First-principles data

As at the Al site near the cation-terminated In0.5Ga0.5As(001) interface with Al2O3 on top, 3.2 Å into the amorphous Al2O3 from interface 1, the upper cation-terminated (001) face of In0.5Ga0.5As against Al2O3, at a site bonded to 4 O; TASK (remark: one site in one model; one charge is only metastable; not converged with the cell's size; the same calculation in HSE06 missed its lab check); transition level above valence band of In0.5Ga0.5As (+2/0): -0.25 eV; transition level above valence band of In0.5Ga0.5As (+1/0): -1.49 eV